## amorphous In-Ga-Zn oxide (In:Ga:Zn = 5:1:6), In atom (bonded to 6 O; 3.85 Å from the defect) at interstitial H (charge -1; as H on metal; nearest metals Zn at 1.6 Å, Zn at 1.9 Å, In at 2.0 Å, Zn at 2.2 Å and In at 3.4 Å)
DFT (r2SCAN) results
remark: such values missed their lab check, which had only other elements; a learned potential made the glass; usually not the lowest form at this charge
¹¹⁵In quadrupolar coupling constant C_Q: 157 MHz
electric field gradient asymmetry parameter: 0.21

## aqueous cleavage of the Si-C bond of Si(OH)2-CH2 in the ring Si(OH)2CH2(SiH2CH2)2 (a cluster model of SiC or SiCO) by HF2⁻, 3 extra explicit H2O, [etchant] = 1 M, associative pathway
r²SCAN-D4/SMD//B3LYP-D4 results
remark: this method missed its lab check
Gibbs free energy barrier at 25 °C (largest rise from the reactants or any preceding minimum): 140.5 kJ mol⁻¹
log10 of the pseudo-first-order Eyring rate constant per bond in s⁻¹ at 25 °C and 1 mol/L etchant: -11.8